compound & symmetry & functional & result \\
\hline
MnSc2S4 & Imma & r2SCAN & mean Li half-cell voltage on discharge to 0.05 V 0.63 V; Li storage capacity down to 0.05 V 785 mAh/g; volumetric change when discharged against lithium to a 0.05 V cut-off 63 % \\
CoNiSn & P63/mmc & r2SCAN & maximum atomic magnetic moment μ_max 1.66 μB; μ_0M_s 0.00 T; absolute value of the spin polarization at EF 0.00 %; magnetic energy difference ΔE = E_other − EFM (lowest-energy other order) -54 meV per magnetic atom \\